First-principles data

Task: estimate the DFT (r2SCAN) result for the (0 1 1) surface of Ir3Al (Imm2, #44).
Answer: surface formation energy 2.40 J m-2

Q: What does DFT (r2SCAN) give for the (131) surface of Zr4BeN2 (Cmcm)?
A: The surface formation energy is 2.11 J m-2.

Q: What does DFT (r2SCAN) give for the (0 1 1) surface of KNd2NbO6 (P2_1/c, #14) (another cut)?
A: The surface formation energy is 0.84 J m-2.

Q: What does r2SCAN+rVV10 give for the (210) surface of CdBeTe2 (Pna21)?
A: The surface formation energy is 0.41 J m-2.